Calculations on the silver(111) surface (t_film = 4.8 Å) with PBEsol yield an average DOS within approximately ±0.2 eV of the Fermi level of 0.305 states/eV per atom.